At the r²SCAN level, a neutral Fr vacancy defect (Vac_Fr) in Rb3FrSe2 (No. 115) (24-atom host supercell, chemical potentials taken from the elemental phases) shows an E_f of 2.66 eV.
At the HSE06 level, a neutral In vacancy in AuInSn (P63mc) (24-atom cell, from the pure elements) (remark: doubtful: it includes the strain energy of another functional's geometry) shows an E_f of 0.46 eV.